crystal & case & method & remark & result \\
\hline
reaction Cu(dmap)* + H* → Cu* + Hdmap* on Al/Cu-terminated θ-CuAl2(101) & Hdmap: 1-dimethylamino-2-propanol, dmap: 1-dimethylamino-2-propoxide & r²SCAN+rVV10//rev-vdW-DF2 & this method puts whole depositions too far uphill & reaction energy relative to isolated adsorbed species, without coadsorbate interactions 1.02 eV \\
elementary step CHCHCCHCH* + * → CHCHCCHC* + H* on Ir(100) & - & r²SCAN+rVV10//rev-vdW-DF2 & not checked against measurements & reaction energy relative to isolated adsorbed species, without coadsorbate interactions 0.37 eV \\
hydroxylated α-cristobalite SiO2(101) (4.9 OH/nm², single silanols) & etch step (*O)SiF3 + HF(g) + NH3(g) → *OH + NH3(g) + SiF4(g) (HF breaking the last Si-O back bond, with NH3 as the proton's relay), periodic slab with a lateral area of 1.63 nm² & HSE06-D3(BJ)//r²SCAN+rVV10 with a CCSD(T) cluster correction & not checked against measurements & energy of the separated products relative to the separated reactants 0.10 eV; ΔE_rxn from isolated reactants to adsorbed products (before desorption) -0.92 eV; energy change on desorption of both gaseous product molecules 1.02 eV \\
reaction Cu(CH3)* → Cu* + CH3* on Al/Cu-terminated η2-CuAl(001) (axes b < c < a) & - & r²SCAN+rVV10//rev-vdW-DF2 & this method puts whole depositions too far uphill & reaction energy relative to isolated adsorbed species, without coadsorbate interactions 0.32 eV \\